Computed values

Compound, Symmetry, Case, Functional, Result
Pd2RhCa5, Pbam, -, r2SCAN, real part of the dielectric function at 633 nm -3.6; imaginary part of the dielectric constant at a wavelength of 633 nm 13
LaGaAl3, I4mm, -, r2SCAN, gallium 4p occupation number per atom 2.3; centre of gravity of the occupied Ga 4p states with respect to the Fermi energy -3.30 eV; aluminum 3p occupation number per atom 2.0; centre of gravity of the occupied Al 3p states with respect to the Fermi energy -3.64 eV
Li4US5, I4/m, -, r2SCAN, electron mass parallel to the c-axis 50 m_e
YSmO2S, P3m1, -, r2SCAN shifted to the HSE06 gap, n∞ 2.16; ε∞ 4.68; RI at 589 nm 2.22; long-wavelength refractive-index anisotropy 0.002; Δn at 589 nm 0.001; Abbe's number 29
Al2Au3La, Cmmm, -, r2SCAN, unscreened free-electron (Drude) plasma energy 5.61 eV; lowest of the three principal unscreened plasma energies 5.12 eV; lowest plasmon energy ħω_pl 12.30 eV; localized surface plasmon resonance quality factor −ε1/ε2 at 633 nm 0.07; solar absorptivity of the opaque material 38 %; T_vis of a 10 nm film 26 %
C16H13FN2O2, P-1, -, r2SCAN+rVV10, carbon 2p occupation number per atom 2.6; DOS-weighted average of E − E_VBM over occupied C 2p states -5.24 eV; hydrogen 1s occupation number per atom 0.6; DOS-weighted average of E − E_VBM over occupied H 1s states -5.84 eV; oxygen 2p occupation number per atom 4.2; DOS-weighted average of E − E_VBM over occupied O 2p states -4.66 eV
Ir3Ru3Nb2, Pmmm, Ru-99 Mossbauer data, r2SCAN, average isomer shift relative to Ru metal -0.05 mm/s
MnOF, Imma, -, r2SCAN+U, electron DOS effective mass 3.8 m_e; 300 K effective density of conduction-band states NC 1.9e+20 per cm³; energy separation to the next conduction band of the same spin 0.13 eV; hole effective mass 3.3 m_e; mh* (DOS) 16 m_e; VB effective density of states at 300 K 1.6e+21 per cm³
Pd15HfMg4, P4/mmm, -, r2SCAN, average QTAIM atomic volume of Mg 5.4 Å³; average QTAIM atomic volume of Hf 12.2 Å³; average QTAIM atomic volume of Pd 18.2 Å³
YBa2GeS5, Cmc2_1, -, r2SCAN+rVV10, sulfur 3p occupation number per atom 5.0; centre of gravity of the occupied S 3p states with respect to the Fermi energy -3.42 eV
Tc2Br3F3, P2/c, -, r2SCAN+rVV10, mean Bader effective charge QB of Tc 1.45 e; mean Bader effective charge QB of Br -0.31 e; mean Bader effective charge QB of F -0.65 e
PtLa3Sb, Pnma, -, r2SCAN+rVV10, average volume per atom 31.4 A^3/atom
Au2NbMg, P4/mmm, -, r2SCAN, intensity reflection coefficient at 450 nm 48 %; intensity reflection coefficient at 550 nm 54 %; intensity reflection coefficient at 633 nm 59 %; intensity reflection coefficient at 650 nm 58 %
CaAc2TlN, P4/mmm, -, r2SCAN+rVV10, ΔHf -0.89 eV atom⁻¹
AlRuTh, Pnma, -, r2SCAN, Vzz at the Th nucleus 9.02 ×10²¹ V/m²; quadrupole asymmetry parameter for thorium 0.81; Th quadrupolar coupling magnitude 679 MHz; highest NQR transition frequency for Th 185 MHz; Vzz at the Ru nucleus 9.73 ×10²¹ V/m²; quadrupole asymmetry parameter for ruthenium 0.70
SnIn2MnI6, R3, -, r2SCAN+U+rVV10, ΔHf -0.55 eV atom⁻¹